DFT results

ferroelectric orthorhombic hafnium oxide(100) surface, slab thickness = 7.9 Å by HSE06@PBE -> electron affinity 2.45 eV; vs experimental value: HfO2 (phase not stated): electron affinity 2.5 eV
zinc-blende GaP (space group F-43m), (110) surface, 9.6 Å film by GGA-PBEsol -> electron affinity 4.46 eV; vs experimental value: electron affinity 3.45 eV (single crystal, (110) face, cleaved surface, approximate preliminary value, photoemission)
GaBP2 (space group P-4m2), (100) surface, 8.8 Å film by r2SCAN+rVV10 -> electron affinity 4.83 eV
Al2BN3, two-dimensional structure by GGA-PBEsol -> electron affinity 2.10 eV
ordered W0.5Mo0.5Se2 (space group Pmmn), two-dimensional structure, thickness 1 layer by LDA -> electron affinity 3.95 eV
K2Be2AsP(11-20) surface (space group P-6m2), slab thickness = 3.8 Å by GGA-PBEsol -> electron affinity 1.86 eV
sodium selenate (Na2SeO4) (space group Fddd), (010) facet, slab thickness = 5.2 Å by vdW-DF-cx -> electron affinity 2.97 eV
perovskite magnesium metagermanate(100) surface (space group Pnma), slab thickness = 7.7 Å by PBEsol+D3(BJ) -> electron affinity 4.49 eV